Computed values

compound, symmetry, system, functional, remark, result
Zr8Ga4B3C, R-3m, -, r2SCAN+SOC, -, "near-Fermi-level density of states (DOS, window half-width ≈ 0.4 eV) 0.486 states/eV per atom"
LaCoNi, "P-6m2, #187", "neutral native cobalt interstitial, supercell size: 24 atoms", GGA-PBEsol, "doubtful: the average over energy may be far from the value at the Fermi level itself, and can even change the other way", "near-Fermi-level density of states (DOS, window half-width ≈ 0.4 eV) 1.281 states/eV per atom"
CoNbGe2, "P4/nmm, #129", -, r2SCAN+rVV10, -, formation enthalpy -0.29 eV atom⁻¹
Pd3AuSb8, "R-3, #148", "(0001) surface plane, 7.5 Å thick", LDA, -, workfunction 4.82 eV
Pt3Pd2Zn4, "P-3m1, #164", "(10-11) surface plane, 10.1 Å thick", GGA-PBEsol, -, workfunction 4.56 eV
LaAl, Cmcm, "Ga substituting for Al (10-fold site), 1 in 16", HSE, -, "near-Fermi-level density of states (DOS, window half-width ≈ 0.4 eV) 0.483 states/eV per atom"
ordered Cd0.5Hg0.5Te, "Pnma, #62", "(001) surface plane, 12.1 Å thick", HSE, -, E_vac − E_VBM 5.11 eV
CdHgS2, Pmc21, "As substituting for S (site 2 of 2), 1 in 16", HSE, -, theoretical maximum bandgap in the neighbourhood of the Fermi energy 0.974 eV; theoretical HOMO-LUMO gap 0.000 eV